Task: estimate the r2SCAN meta-GGA result for monoclinic NaO6TeU (space group C2/m, No. 12).
Answer: total magnetic moment per atom 0.00 μ_B/atom

Q: What does r2SCAN meta-GGA give for orthorhombic CuKS4Y2 (space group Cmcm, No. 63)?
A: The total magnetic moment per atom is 0.00 μ_B/atom.

Task: estimate the r2SCAN+rVV10 result for triclinic beryllium metaphosphate (BeP2O6) (space group P1, No. 1).
Answer: total magnetic moment per atom 0.00 μ_B/atom

Q: What does r2SCAN meta-GGA give for orthorhombic BiO3Sb (space group Pna2_1, No. 33)?
A: The total magnetic moment per atom is 0.00 μ_B/atom.

Q: What does r2SCAN meta-GGA give for orthorhombic Al8Au (space group Cmmm, No. 65)?
A: The total magnetic moment per atom is 0.00 μ_B/atom.

Q: What does r2SCAN+rVV10 give for monoclinic ordered Hg0.5Zn0.5CrO4 (space group C2/m, No. 12)?
A: The total magnetic moment per atom is 0.00 μ_B/atom.

Task: estimate the r2SCAN+rVV10 result for tetragonal Cu4RbSe3 (space group P4/mmm, No. 123).
Answer: total magnetic moment per atom 0.00 μ_B/atom

Task: estimate the r2SCAN meta-GGA result for tetragonal GeHoPd5 (space group P4/mmm, No. 123) (remark: 4f moments left out).
Answer: total magnetic moment per atom 0.00 μ_B/atom

Q: What does r2SCAN+D3 give for 3R-CNb2S2?
A: The total magnetic moment per atom is 0.00 μ_B/atom.

Q: What does DFT (PBEsol) give for tetragonal MoSi (space group P4/nmm, No. 129)?
A: The total magnetic moment per atom is 0.00 μ_B/atom.

Q: What does BEEF-vdW give for Na3NbSbO2(PO4)3 (space group Cc)?
A: The total magnetic moment per atom is 0.00 μ_B/atom.

Task: estimate the r2SCAN meta-GGA result for tetragonal AuCuH6Na2 (space group I4/mmm, No. 139).
Answer: total magnetic moment per atom 0.00 μ_B/atom

Q: What does rev-vdW-DF2 give for orthorhombic Cu2GeRb2S4 (space group C222, No. 21)?
A: The total magnetic moment per atom is 0.00 μ_B/atom.

Task: estimate the HSE06+D3 result for tetragonal magnesium telluride (MgTe) (space group P4/nmm, No. 129).
Answer: total magnetic moment per atom 0.00 μ_B/atom

Q: What does r2SCAN meta-GGA give for Ca(SCN)2 (space group P-4m2)?
A: The total magnetic moment per atom is 0.00 μ_B/atom.

Q: What does r2SCAN meta-GGA give for CaHfMoH6 (space group F-43m)?
A: The total magnetic moment per atom is 0.00 μ_B/atom.

Task: estimate the DFT (PBEsol) result for hexagonal La2Ru3U (space group P6_3/mmc, No. 194).
Answer: total magnetic moment per atom 0.00 μ_B/atom

Q: What does r2SCAN meta-GGA give for orthorhombic KNb3O10Sr2 (space group Cmcm, No. 63)?
A: The total magnetic moment per atom is 0.00 μ_B/atom.

Q: What does r2SCAN meta-GGA give for tetragonal CaH4Ni2Yb (space group P4/mmm, No. 123) (remark: the magnetic order is undecided)?
A: The total magnetic moment per atom is 0.00 μ_B/atom.

Q: What does r2SCAN+rVV10 give for tetragonal AsCaFZn (space group P4/nmm, No. 129)?
A: The total magnetic moment per atom is 0.00 μ_B/atom.

Task: estimate the r2SCAN meta-GGA result for monoclinic CaNaO10SiTi2V (space group C2, No. 5).
Answer: total magnetic moment per atom 0.00 μ_B/atom

Task: estimate the r2SCAN meta-GGA result for hexagonal ordered Ba0.5Sr0.5Cu2 (space group P6/mmm, No. 191).
Answer: total magnetic moment per atom 0.00 μ_B/atom

Q: What does r2SCAN+rVV10 give for trigonal LiMg2RbTe3 (space group P3m1, No. 156)?
A: The total magnetic moment per atom is 0.00 μ_B/atom.

Q: What does r2SCAN+rVV10 give for ScBrCl4 (space group C2/c)?
A: The total magnetic moment per atom is 0.00 μ_B/atom.

Task: estimate the r2SCAN meta-GGA result for alpha-molybdenum disilicide.
Answer: total magnetic moment per atom 0.00 μ_B/atom

Task: estimate the r2SCAN+rVV10 result for orthorhombic O4Rb3Ta (space group Cmc2_1, No. 36).
Answer: total magnetic moment per atom 0.00 μ_B/atom

Task: estimate the r2SCAN meta-GGA result for trigonal hafnium monohydride (HfH) (space group P-3m1, No. 164).
Answer: total magnetic moment per atom 0.00 μ_B/atom

Q: What does r2SCAN meta-GGA give for hexagonal RhSiTh (space group P-6m2, No. 187)?
A: The total magnetic moment per atom is 0.00 μ_B/atom.

Q: What does r2SCAN+D4 give for orthorhombic Cl9PSe (space group Ima2, No. 46)?
A: The total magnetic moment per atom is 0.00 μ_B/atom.

Q: What does r2SCAN+rVV10 give for rhombohedral BeN2Th (space group R-3m, No. 166)?
A: The total magnetic moment per atom is 0.00 μ_B/atom.

Q: What does r2SCAN meta-GGA give for trigonal C2CaK2O6 (space group P-3m1, No. 164)?
A: The total magnetic moment per atom is 0.00 μ_B/atom.

Task: estimate the r2SCAN meta-GGA result for LiSrFe4P4 (space group P4/mmm).
Answer: total magnetic moment per atom 0.00 μ_B/atom